Computed values

- NH-terminated TiN(111) (a full NH monolayer on the sites of the next N layer), reaction Ru(dmbd)(CO)3 → Ru(dmbd)(CO)2* + CO (Ru(dmbd)(CO)3 = tricarbonyl(2,3-dimethylbutadiene)ruthenium), 0.93 nm² cell, gas at 10 Pa: transition-state theory on r²SCAN+rVV10 (remark: this method missed its lab check on sticking probabilities; the saddle may be that of another motion) Arrhenius parameter Ea for the rate constant from the adsorbed state at 250 °C 1.62 eV, log10 of the frequency factor for reaction of the adsorbed molecule in s⁻¹ at 250 °C 14.4, log10 of the first-order rate constant for reaction of the adsorbed species, in s⁻¹, at 250 °C -1.2, lg of the reactive collision probability at the surface at 250 °C -13.9
- a-HfO2 (6.7 OH/nm²), reaction O-H* + HfCl4 → O-HfCl3* + HCl at a full inhibitor layer of dichlorodimethylsilane (bound by SiMe2Cl2 + H* → SiC2H6Cl* + HCl; 3.3 per nm²), less one molecule per cell,, 1.19 nm² cell, gas at 10 Pa: transition-state theory on optB88-vdW//r²SCAN+rVV10 (remark: not checked against measurements; one patch of a glass that a learned potential made; with estimated vibrations) Arrhenius parameter Ea for the rate constant from the adsorbed state at 250 °C 0.97 eV, log10 of the first-order rate constant for reaction of the adsorbed species, in s⁻¹, at 250 °C 3.7, log10 kr (reverse reaction, kr in s⁻¹) at 250 °C 8.6, lg of the reactive collision probability at the surface at 250 °C -3.8
- dried amorphous SiO2, with strained, exposed Si and 1.4 free OH per nm², reaction [C6H5N]H* + Ru(EtCp)2 → [C6H5N]Ru(EtCp)* + EtCpH (Ru(EtCp)2 = bis(ethylcyclopentadienyl)ruthenium) at a full inhibitor layer of aniline (bound by aniline → C6H6N* + H*; 1.4 per nm²), 1.45 nm² cell, gas at 10 Pa: transition-state theory on HSE06-D3(BJ)//r²SCAN+rVV10 (remark: not checked against measurements; one patch of a glass that a learned potential made; the slab has a lower form; with estimated vibrations) Arrhenius parameter Ea for the rate constant from the adsorbed state at 250 °C 3.14 eV, log10 of the first-order rate constant for reaction of the adsorbed species, in s⁻¹, at 250 °C -19.2, log10 kr (reverse reaction, kr in s⁻¹) at 250 °C 3.9, lg of the reactive collision probability at the surface at 250 °C -28.3
- clean W(110) surface, reaction [C8H17S]* + MoCl5 → Cl* + [C8H17S]MoCl4 at a full inhibitor layer of 1-octanethiol (bound by OctSH → C8H17S* + ½ H2; 6.1 per nm²), 1.48 nm² cell, gas at 10 Pa: transition-state theory on r²SCAN+rVV10 (remark: not checked against measurements; a higher saddle may lie on the way; from a constrained structure, not a true saddle; the adsorbed precursor is ionized, so this holds only at about one per cell; the top may be a constrained point on the way into the layer; with estimated vibrations) Arrhenius parameter Ea for the rate constant from the adsorbed state at 400 °C 2.39 eV, log10 of the frequency factor for reaction of the adsorbed molecule in s⁻¹ at 400 °C 11.4, log10 of the first-order rate constant for reaction of the adsorbed species, in s⁻¹, at 400 °C -6.5
- clean Cu(111) surface, reaction Ru(dmpd)2 → Ru(dmpd)* + dmpd* (Ru(dmpd)2 = bis(2,4-dimethylpentadienyl)ruthenium) at a full inhibitor layer of aniline (bound by aniline → C6H6N* + ½ H2; 5.4 per nm²), 1.48 nm² cell, gas at 10 Pa: transition-state theory on rev-vdW-DF2//r²SCAN+rVV10 (remark: not checked against measurements; a surface atom is drawn up, over an unknown barrier; from a constrained structure, not a true saddle; with estimated vibrations) Arrhenius parameter Ea for the rate constant from the adsorbed state at 250 °C 3.23 eV, log10 of the first-order rate constant for reaction of the adsorbed species, in s⁻¹, at 250 °C -16.7, lg of the reactive collision probability at the surface at 250 °C -32.4
- bare Ru(0001), reaction Ru(EtCp)2 → C14H17Ru* + H* (by C-H scission; Ru(EtCp)2 = bis(ethylcyclopentadienyl)ruthenium) at a full inhibitor layer of FC6H4NH2 (bound by FC6H4NH2 → C6H5NF* + ½ H2; 2.5 per nm²), 1.57 nm² cell, gas at 10 Pa: transition-state theory on r²SCAN+rVV10 (remark: not checked against measurements; with estimated vibrations) Arrhenius parameter Ea for the rate constant from the adsorbed state at 250 °C 0.99 eV, log10 of the frequency factor for reaction of the adsorbed molecule in s⁻¹ at 250 °C 12.8, log10 of the first-order rate constant for reaction of the adsorbed species, in s⁻¹, at 250 °C 3.3, log10 kr (reverse reaction, kr in s⁻¹) at 250 °C 4.6, lg of the reactive collision probability at the surface at 250 °C -7.5